Calculated properties

With rev-vdW-DF2//r2SCAN+rVV10, we obtain for acetic acid adsorbed on amorphous HfO2 with 6.7 F per nm² (molecularly adsorbed at 0.84 per nm²) (remark: not checked against measurements; one small patch, and a learned potential made the glass; the surface is metastable, as it has a lower form; at best metastable, as a reacted form is lower in r2SCAN+rVV10; a bond of the surface opens) an adsorption energy, negative when adsorption is favourable of -1.43 eV.

Calculations on (CH₃)₃CNH₂ adsorbed on the Mo (321) facet with RPBE//rev-vdW-DF2 (remark: the same calculation in rev-vdW-DF2 missed its lab check) yield a surface binding energy of the adsorbate, E_b (negative if bound) of -0.61 eV and a ΔE_f (vs. CH₄(g), NH₃(g), H₂(g)) of 2.71 eV.

With vdW-DF2, we obtain for the NF₃ adsorption complex on clean Cu(111) (molecularly adsorbed at 1.14 per nm²) (remark: the same calculation in r2SCAN+rVV10 missed its lab check; at best metastable, as a reacted form is lower in r2SCAN+rVV10) an adsorption energy, negative when adsorption is favourable of -0.15 eV.

Calculations on SiF2 adsorbed on Si(100)-(2×1), with one OH and one H on each dimer, and every OH on the same side of the row (coverage 0.85 per nm², intact) with RPBE-D3//r2SCAN+rVV10 (remark: not checked against measurements; at best metastable, as a reacted form is lower in r2SCAN+rVV10) yield an adsorption energy, negative when adsorption is favourable of -0.69 eV.

Calculations on the Al/Sc-terminated Al₃Sc(111) surface with adsorbed Al(CH₃CH(CH₂)CH₃)2I with optB88-vdW//rev-vdW-DF2 (remark: the same calculation in rev-vdW-DF2 missed its lab check; an adsorbate has partly split; some starts fell apart, so it may be short-lived) yield a surface binding energy of the adsorbate, E_b (negative if bound) of -2.12 eV and an energy of formation from Al(s), CH₄(g), HI(g) and H₂(g) of 1.76 eV.

Calculations on Si(OEt)4 adsorbed on hydroxylated α-Al2O3(0001), with 15.3 bridging OH per nm² (molecularly adsorbed at 0.73 per nm²) with HSE06-D3//r2SCAN+rVV10 (remark: not checked against measurements) yield an adsorption energy, negative when adsorption is favourable of -1.21 eV.

Calculations on Si2H6 adsorbed on hydroxylated hexagonal La2O3(0001), with 10.0 OH per nm² (coverage 0.83 per nm², intact) with ωB97M-V//r2SCAN+rVV10 (remark: not checked against measurements; one of several forms of this termination; the surface is metastable, as it has a lower form) yield an adsorption energy, negative when adsorption is favourable of -0.59 eV.

Calculations on Rh(Me-amd)(CO)2 adsorbed on Si-terminated MnP-type RhSi(011) (axes b < a < c) (Me-amd: N,N'-dimethylacetamidinate) with RPBE//rev-vdW-DF2 (remark: the same calculation in rev-vdW-DF2 missed its lab check; some starts fell apart, so it may be short-lived) yield a surface binding energy of the adsorbate, E_b (negative if bound) of -1.62 eV and a formation energy relative to Rh(s), CH₄(g), NH₃(g), H₂O(g) and H₂(g) of 8.19 eV.

Calculations on clean MgO(100) with adsorbed H₂O (molecularly adsorbed at 0.71 per nm²) with rev-vdW-DF2//r2SCAN+rVV10 yield an adsorption energy, negative when adsorption is favourable of -0.53 eV.

Calculations on F/Ge(100)-(2×1) (atomic adsorption, each dimer precovered with one SH and one H, all SH on one side of the row) (surface coverage 0.78 /nm²) with ωB97M-V//r2SCAN+rVV10 (remark: not checked against measurements; a bond of the surface opens) yield an adsorption energy, negative when adsorption is favourable of -3.36 eV and an adsorption energy relative to ½ F₂ of -2.54 eV.

With HSE06-D3//r2SCAN+rVV10, we obtain for H₂S/a-SiO₂ (dried surface, strained exposed Si, 1.4 free OH nm⁻²) (molecularly adsorbed at 0.69 per nm²) (remark: the same calculation in r2SCAN+rVV10 missed its lab check; one small patch, and a learned potential made the glass; the surface is metastable, as it has a lower form) an adsorption energy, negative when adsorption is favourable of -0.53 eV.

With r2SCAN+rVV10, we obtain for HCl adsorbate on a clean CoSi₂(111) substrate ending in a Si/Co/Si trilayer (molecularly adsorbed at 0.91 per nm²) (remark: not checked against measurements) an adsorption energy, negative when adsorption is favourable of -0.21 eV.

Calculations on HCHO* on N/Ti-terminated TiN(100) with RPBE//rev-vdW-DF2 (remark: the same calculation in rev-vdW-DF2 missed its lab check) yield a surface binding energy of the adsorbate, E_b (negative if bound) of -0.69 eV and a ΔE_f (vs. CH₄(g), H₂O(g), H₂(g)) of 1.68 eV.

With HSE06-D3//r2SCAN+rVV10, we obtain for EtSH adsorbed on Si0.5Ge0.5(100)-(2×1), with one H on each dimer atom (molecularly adsorbed at 0.82 per nm²) (remark: not checked against measurements; one random arrangement of the alloy) an adsorption energy, negative when adsorption is favourable of -0.38 eV.

Calculations on CH3NH2 adsorbed on N-terminated ε-TaN(10-11) with rev-vdW-DF2 (remark: this method missed its lab check) yield a surface binding energy of the adsorbate, E_b (negative if bound) of -1.88 eV and a ΔE_f (vs. CH₄(g), NH₃(g), H₂(g)) of -0.85 eV.

Calculations on WO₂F adsorbed on the W (110) facet with RPBE//rev-vdW-DF2 (remark: the same calculation in rev-vdW-DF2 missed its lab check) yield a surface binding energy of the adsorbate, E_b (negative if bound) of -3.90 eV and an energy of formation from W(s), HF(g), H₂O(g) and H₂(g) of -2.57 eV.